Calculations on a LiI(110) slab (#225) (film 4.3 angstroms in thickness) with r²SCAN yield an EA of 1.80 eV. In the lab, LiI (Fm-3m) shows an electron affinity of 1.4 eV.
Calculations on neutral In_i in InGa3P3As (#1) (32-atom supercell, referenced to the pure elements) with PET-MAD-S 1.6 (machine-learned potential) yield a formation energy of 3.98 eV.